Task: estimate the r²SCAN+rVV10 result for CsPb2CoO6 (space group P-31m).
Answer: density ρ 6.18 g/cm^3, E_hull (compound itself excluded from the hull) 35 meV per atom and crystal binding energy relative to isolated atoms 4.16 eV atom⁻¹

Task: estimate the r²SCAN+rVV10 result for thallium bismuth sulfide (space group #15).
Answer: E_f -0.43 eV atom⁻¹